Computed values

When an O atom (neighbours Ga at 1.83 Å (which has 4 O), Zn at 2.07 Å (4 O), In at 2.19 Å (5 O), In at 2.40 Å (6 O)) in amorphous InGaZnO4 (cooled at 270 K/ps) (defect-free, quenched sample 2, rearranged to a lower form, 1 eV broadening, energy scale calibrated to ZnO's measured peak) is calculated with LAK with a full core hole on r2SCAN geometries (remark: not checked against measurements; a learned potential made the glass), the O K-edge σ$_{abs}$ at peak 1 of 2 is 1.07 Mb and the absolute height of the 2nd of 2 peaks in the oxygen K-edge absorption spectrum is 0.85 Mb.
We ran r2SCAN with half a core hole on an O atom (neighbours In at 2.08 Å (which has 5 O), In at 2.16 Å (6 O), In at 2.17 Å (6 O), In at 2.50 Å (6 O)) in amorphous InGaZnO_x (In/Ga/Zn molar ratio 4/1/1) (defect-free, quenched sample 2, 1 eV broadening, energy scale calibrated to ZnO's measured peak) (remark: not checked against measurements; a learned potential made the glass) and found that its O K-edge σ$_{abs}$ at peak 1 of 2 is 1.06 Mb and its absolute height of the 2nd of 2 peaks in the oxygen K-edge absorption spectrum is 0.86 Mb.
We ran r2SCAN with half a core hole on an O atom (of a hydroxyl; neighbours Zn at 2.04 Å (which has 4 O), Zn at 2.05 Å (4 O), In at 2.24 Å (6 O); H at 0.970 Å; 0.97 Å from the defect) at interstitial H (charge +1; as a hydroxyl; nearest metals Zn at 2.5 Å, Zn at 2.5 Å, In at 2.8 Å, In at 2.9 Å and In at 3.1 Å) in amorphous In-Zn oxide (In:Zn = 1:1) (1 eV broadening, energy scale calibrated to ZnO's measured peak) (remark: not checked against measurements; a learned potential made the glass) and found that its O K-edge σ$_{abs}$ at peak 1 of 2 is 1.45 Mb and its absolute height of the 2nd of 2 peaks in the oxygen K-edge absorption spectrum is 0.51 Mb.
We ran r2SCAN with half a core hole on the mean spectrum of 8 random O atoms in amorphous In-Ga-Zn oxide (In:Ga:Zn = 1:1:4) (defect-free, quenched sample 3, 1 eV broadening, energy scale calibrated to ZnO's measured peak) (remark: not checked against measurements; a learned potential made the glass) and found that its O K-edge peak absorption cross section (single peak) is 1.26 Mb.
When an O atom (neighbours Ga at 1.83 Å (which has 4 O), Ga at 1.95 Å (5 O), In at 2.21 Å (6 O); 3.92 Å from the defect) at an O vacancy (charge 0; the missing O was bonded to 2 In, 1 Ga and 1 Zn; nearest metals Zn at 1.5 Å, In at 1.9 Å, Ga at 2.5 Å, In at 2.6 Å and Zn at 3.1 Å) in amorphous InGaZnO_x (In/Ga/Zn molar ratio 2/1/2) (1 eV broadening, energy scale calibrated to ZnO's measured peak) is calculated with LAK with a full core hole on r2SCAN geometries (remark: not checked against measurements; a learned potential made the glass), the O K-edge σ$_{abs}$ at peak 1 of 2 is 1.22 Mb and the absolute height of the 2nd of 2 peaks in the oxygen K-edge absorption spectrum is 0.73 Mb.
When an O atom (neighbours Ga at 1.89 Å (which has 5 O), Zn at 2.06 Å (5 O), In at 2.10 Å (6 O), In at 2.12 Å (5 O)) in amorphous InGaZnO_x (In/Ga/Zn molar ratio 5/1/3) (defect-free, quenched sample 3, 1 eV broadening, energy scale calibrated to ZnO's measured peak) is calculated with LAK with a full core hole on r2SCAN geometries (remark: not checked against measurements; a learned potential made the glass), the O K-edge σ$_{abs}$ at peak 1 of 3 is 1.15 Mb, the absolute height of the 2nd of 3 peaks in the oxygen K-edge absorption spectrum is 0.57 Mb and the oxygen K-edge X-ray absorption cross section at peak 3 of 3 is 0.58 Mb.
When an O atom (neighbours Ga at 1.87 Å (which has 4 O), Ga at 1.88 Å (5 O), Ga at 1.89 Å (4 O); 2.4 Å from the defect) at an O vacancy (charge 0; the missing O was bonded to 4 Ga; nearest metals Ga at 1.5 Å, Ga at 1.8 Å, Ga at 2.3 Å, Ga at 2.3 Å and Ga at 3.4 Å) in a-Ga$_{2}$O$_{3}$ (1 eV broadening, energy scale calibrated to ZnO's measured peak) is calculated with LAK with a full core hole on r2SCAN geometries (remark: not checked against measurements; a learned potential made the glass), the O K-edge σ$_{abs}$ at peak 1 of 3 is 1.33 Mb, the absolute height of the 2nd of 3 peaks in the oxygen K-edge absorption spectrum is 0.92 Mb and the oxygen K-edge X-ray absorption cross section at peak 3 of 3 is 0.54 Mb.
When an O atom (neighbours Zn at 1.99 Å (which has 4 O), In at 2.17 Å (5 O), In at 2.28 Å (6 O), In at 2.38 Å (6 O); 2.6 Å from the defect) at an O vacancy (charge +2; the missing O was bonded to 3 In; nearest metals In at 2.4 Å, In at 2.6 Å, In at 2.9 Å, In at 2.9 Å and Zn at 3.2 Å) in amorphous InGaZnO_x (In/Ga/Zn molar ratio 10/1/1) (1 eV broadening, energy scale calibrated to ZnO's measured peak) is calculated with LAK with a full core hole on r2SCAN geometries (remark: not checked against measurements; a learned potential made the glass), the O K-edge σ$_{abs}$ at peak 1 of 2 is 1.06 Mb and the absolute height of the 2nd of 2 peaks in the oxygen K-edge absorption spectrum is 0.68 Mb.
We ran r2SCAN with a full core hole on an O atom (neighbours In at 2.06 Å (which has 5 O), In at 2.08 Å (6 O), In at 2.10 Å (6 O)) in amorphous InGaZnO_x (In/Ga/Zn molar ratio 3/1/2) (defect-free, quenched sample 4, rearranged to a lower form, 1 eV broadening, energy scale calibrated to ZnO's measured peak) (remark: not checked against measurements; a learned potential made the glass) and found that its O K-edge σ$_{abs}$ at peak 1 of 2 is 0.83 Mb and its absolute height of the 2nd of 2 peaks in the oxygen K-edge absorption spectrum is 0.97 Mb.
We ran r2SCAN with half a core hole on an O atom (of a hydroxyl; neighbours In at 2.19 Å (which has 5 O), In at 2.25 Å (5 O), In at 2.54 Å (6 O); H at 0.978 Å; 0.98 Å from the defect) at interstitial H (charge +1; as a hydroxyl; nearest metals In at 2.6 Å, In at 2.6 Å, In at 2.6 Å, In at 3.1 Å and In at 3.5 Å) in a-In$_{2}$O$_{3}$ (1 eV broadening, energy scale calibrated to ZnO's measured peak) (remark: not checked against measurements; a learned potential made the glass) and found that its O K-edge σ$_{abs}$ at peak 1 of 3 is 1.28 Mb, its absolute height of the 2nd of 3 peaks in the oxygen K-edge absorption spectrum is 0.95 Mb and its oxygen K-edge X-ray absorption cross section at peak 3 of 3 is 0.94 Mb.
When an O atom (neighbours Ga at 1.85 Å (which has 4 O), Ga at 1.88 Å (4 O), In at 2.12 Å (5 O); 2.57 Å from the defect) at an O vacancy (charge 0; the missing O was bonded to 1 In, 1 Ga and 1 Zn; nearest metals Zn at 1.5 Å, Ga at 1.6 Å, In at 2.5 Å, Ga at 3.1 Å and Ga at 3.1 Å) in amorphous InGaZnO_x (In/Ga/Zn molar ratio 1/3/2) (1 eV broadening, energy scale calibrated to ZnO's measured peak) is calculated with r2SCAN with half a core hole (remark: not checked against measurements; a learned potential made the glass), the O K-edge σ$_{abs}$ at peak 1 of 3 is 0.85 Mb, the absolute height of the 2nd of 3 peaks in the oxygen K-edge absorption spectrum is 1.09 Mb and the oxygen K-edge X-ray absorption cross section at peak 3 of 3 is 0.43 Mb.
When an O atom (neighbours In at 2.06 Å (which has 6 O), In at 2.07 Å (5 O), Zn at 2.25 Å (5 O), In at 2.27 Å (6 O)) in amorphous In-Ga-Zn oxide (In:Ga:Zn = 5:1:6) (defect-free, quenched sample 1, 1 eV broadening, energy scale calibrated to ZnO's measured peak) is calculated with LAK with a full core hole on r2SCAN geometries (remark: not checked against measurements; a learned potential made the glass), the O K-edge σ$_{abs}$ at peak 1 of 3 is 0.99 Mb, the absolute height of the 2nd of 3 peaks in the oxygen K-edge absorption spectrum is 0.91 Mb and the oxygen K-edge X-ray absorption cross section at peak 3 of 3 is 0.91 Mb.
We ran r2SCAN with half a core hole on an O atom (of a hydroxyl; neighbours Ga at 1.86 Å (which has 4 O), In at 2.31 Å (6 O), Zn at 2.39 Å (5 O); H at 0.973 Å; 0.97 Å from the defect) at interstitial H (charge +1; as a hydroxyl; nearest metals Ga at 2.4 Å, In at 2.5 Å, Zn at 2.8 Å, Ga at 2.9 Å and In at 3.4 Å) in amorphous InGaZnO_x (In/Ga/Zn molar ratio 2/2/1) (1 eV broadening, energy scale calibrated to ZnO's measured peak) (remark: not checked against measurements; a learned potential made the glass) and found that its O K-edge σ$_{abs}$ at peak 1 of 3 is 1.17 Mb, its absolute height of the 2nd of 3 peaks in the oxygen K-edge absorption spectrum is 0.93 Mb and its oxygen K-edge X-ray absorption cross section at peak 3 of 3 is 1.26 Mb.
We ran r2SCAN with half a core hole on an O atom (of a hydroxyl; neighbours Ga at 1.91 Å (which has 5 O), In at 2.23 Å (6 O), Zn at 2.24 Å (6 O); H at 0.994 Å; 0.99 Å from the defect) at interstitial H (charge +1; as a hydroxyl; nearest metals Ga at 2.3 Å, Zn at 2.5 Å, In at 2.6 Å, In at 2.9 Å and Ga at 2.9 Å) in amorphous InGaZnO_x (In/Ga/Zn molar ratio 1/3/6) (1 eV broadening, energy scale calibrated to ZnO's measured peak) (remark: not checked against measurements; a learned potential made the glass) and found that its O K-edge σ$_{abs}$ at peak 1 of 3 is 0.73 Mb, its absolute height of the 2nd of 3 peaks in the oxygen K-edge absorption spectrum is 1.46 Mb and its oxygen K-edge X-ray absorption cross section at peak 3 of 3 is 0.49 Mb.
We ran LAK with a full core hole on r2SCAN geometries on an O atom (neighbours In at 2.09 Å (which has 6 O), In at 2.11 Å (6 O), In at 2.24 Å (5 O), In at 2.26 Å (6 O); 3.19 Å from the defect) at an O vacancy (charge +2; the missing O was bonded to 1 In and 2 Ga; nearest metals Ga at 1.9 Å, In at 2.5 Å, Ga at 2.7 Å, In at 3.4 Å and Ga at 3.5 Å) in amorphous indium-gallium oxide (1:1 In:Ga) (1 eV broadening, energy scale calibrated to ZnO's measured peak) (remark: not checked against measurements; a learned potential made the glass; includes a lasting rearrangement of the glass) and found that its O K-edge σ$_{abs}$ at peak 1 of 3 is 0.84 Mb, its absolute height of the 2nd of 3 peaks in the oxygen K-edge absorption spectrum is 0.83 Mb and its oxygen K-edge X-ray absorption cross section at peak 3 of 3 is 0.72 Mb.
We ran LAK with a full core hole on r2SCAN geometries on an O atom (neighbours Ga at 1.83 Å (which has 4 O), In at 2.11 Å (5 O), In at 2.14 Å (5 O)) in amorphous InGaZnO_x (In/Ga/Zn molar ratio 4/2/3) (defect-free, quenched sample 2, 1 eV broadening, energy scale calibrated to ZnO's measured peak) (remark: not checked against measurements; a learned potential made the glass) and found that its O K-edge σ$_{abs}$ at peak 1 of 2 is 0.86 Mb and its absolute height of the 2nd of 2 peaks in the oxygen K-edge absorption spectrum is 0.82 Mb.